DFT results

We ran r2SCAN-D4/SMD//B3LYP-D4 on OH⁻-induced Si-H bond rupture in the SiH(GeH₃)₂-H cluster of SiGe, with N(CH₃)₄⁺, in water (associative mechanism, 3 additional explicit waters, preformed etchant complex at 1 mol/L) (remark: this method missed its lab check; no saddle was found, so a constrained structure stands in for it) and found that its ΔG of TS2 vs. separated reactants (Si–H cleavage, 25 °C) is 65.3 kJ mol⁻¹.
When Ca replacing Ga in wurtzite gallium nitride (P6₃mc, #186) (charge +1, spin 1, about Cs symmetry, nucleus: Ga with 4 N at 1.93 to 1.95 Å, 4.68 Å from the atom with the most spin, mean of 2 alike) is calculated with PBEsol on HSE06 geometries (remark: the sign means little, as η is near 1), the nuclear quadrupole coupling constant (NQCC) of gallium-69 is 2.79 MHz.
We ran PBEsol (partly with r2SCAN force constants) + T-matrix and Boltzmann transport on V on C's site in 3C-SiC (F-43m) (charge +1, 2 unpaired electrons, V relaxed off the site, like an interstitial beside a vacancy, no free-carrier scattering, 1e20 defects/cm³) (remark: the same calculation in r2SCAN missed its lab check on dopants that give free carriers; the defect's scattering is probably a little low; leaves out scattering by the defect's spin or reorientation; may not be converged in the phonon mesh; sensitive to a small gap between the defect's levels) and found that its κ_L (300 K, defect IFC perturbation only) is 157 W/m·K.
When S on O's site next to a vacancy of O in monoclinic HfO2 (P21/c) (in its lowest form at each charge) is calculated with r2SCAN meta-GGA (remark: its two charges lie on unlike sites or axes; not checked against measurements), the ε(+/0) − E_v is 3.70 eV, the ∂(ε(+1/0) − E_VBM)/∂P is 0 meV/GPa and the pressure derivative of the (+1/0) level depth below the conduction-band minimum is 6 meV/GPa.